Within PBE, ZrIrSi2 in Pmn21 is found to have a calculated bandgap of 0.0 eV. Within PET-OMat-S (machine-learned potential), PtPdCo2 in Pmmm is found to have a bulk modulus K of 149 GPa. CsNiMo2O8 in P-3 was studied in r2SCAN, where its largest on-site spin moment equals 1.830 μB. LiNiTiO4 in C2/c was studied in PBE+U, where its cell length a equals 8.256 Å, its b equals 8.081 Å, its c-axis lattice parameter equals 5.983 Å and its angle β between the conventional lattice vectors a and c equals 133.5 degrees. Within PBEsol, half-Heusler titanium cobalt antimonide (under biaxial strain of -1% in the (111) plane) is found to have an average volume per atom of 16 Å³ per atom. Hf2SnSiO8 in I-4m2 (under biaxial strain of -1% in the (100) plane) was studied in PBE, where its c-axis lattice parameter equals 6.353 Å, its theoretical density equals 7.274 g cm⁻³, its mean nearest-neighbor separation equals 1.842 Å, its d_min(Hf–first shell) equals 2.051 Å, its largest Hf–ligand distance in the first coordination shell equals 2.221 Å and its lattice strain perpendicular to the (100) planes equals 0.747 %. CdO in Fm-3m was studied in PET-OMat-S (machine-learned potential), where its bulk modulus K equals 123 GPa. Measurements on it find a bulk modulus of 140 GPa. lanthanum copper oxyselenide in P4/nmm ([100] axis strained uniaxially by -1%) was studied in PBEsol (remark: without LO-TO splitting), where its top zone-centre optical mode equals 443 cm⁻¹.